DFT-PBEsol predicts that the 1/2⟨111⟩ mixed dislocation with a character angle of 71° in niobium (#229) (b = 1/2⟨111⟩, line direction ⟨111⟩, slip plane (110), periodic dislocation dipole, core separation 23 Å) (remark: not checked against measurements) has a ΔV/L of the dislocation of 1.2 Å³/Å.